Calculated properties

When PdLi2Br4 in P4/mmm, No. 123 is calculated with GGA-PBE, the ΔEf is -1.00 eV/atom. We ran PET-MAD-S 1.6 (machine-learned potential) on CdB4Ge in Pmmm, No. 47 and found that its ΔEf is 0.55 eV/atom. We ran PET-MAD-S 1.6 (machine-learned potential) on Cs2WTlF6 in Fm-3m and found that its ΔEf is -2.39 eV/atom. We ran r²SCAN on PAs in R3m and found that its ΔEf is 0.09 eV/atom. We ran PET-OMat-S+D3(BJ) (machine-learned potential) on InBPSb in R3m, No. 160 and found that its ΔEf is 0.12 eV/atom. We ran GGA-PBEsol on Ti3La4O12 in R-3, No. 148 (remark: doubtful: it includes the strain energy of another functional's geometry) and found that its ΔEf is -3.46 eV/atom. We ran GGA-PBE on MnCdTe2 in I-42d, No. 122 (remark: not the ground state) and found that its ΔEf is -0.28 eV/atom. When Sn2V2S7Se in P3m1, No. 156 is calculated with r²SCAN+D3(BJ)-ATM (remark: doubtful: it includes the strain energy of another functional's geometry), the ΔEf is -0.75 eV/atom. We ran r²SCAN on Al6N5P in Cm, No. 8 (remark: doubtful: it includes the strain energy of another functional's geometry) and found that its ΔEf is -1.32 eV/atom. We ran PET-OMat-S (machine-learned potential) on Ga5As2Sb3 in R3m, No. 160 and found that its ΔEf is -0.19 eV/atom. We ran GGA-PBE on OsBaSrO4 in I4mm, No. 107 (remark: doubtful: it includes the strain energy of another functional's geometry) and found that its ΔEf is -1.98 eV/atom. We ran GGA-PBE on Ga3Al3P4As2 in Pmm2 and found that its ΔEf is -0.48 eV/atom. When AgHfSi2 in P4/nmm, No. 129 is calculated with PET-OMAD-S (machine-learned potential), the ΔEf is -0.39 eV/atom. When MoCr3O12 in P4, No. 75 is calculated with GGA-PBE, the ΔEf is -1.59 eV/atom. When KCuZrS3 in Cmcm is calculated with GGA-PBE, the ΔEf is -1.29 eV/atom. When RbNaO in P4/nmm is calculated with DFT-LDA, the ΔEf is -1.06 eV/atom.